Computed values

According to r²SCAN+rVV10, CdZnIn4Se4S4 (P-4) has an average volume per atom of 26.1 Å³/atom.

At the r2SCAN meta-GGA level, the (10-1) surface of IrCu2Zn (C2/m) shows a specific surface energy of 1.61 J m⁻².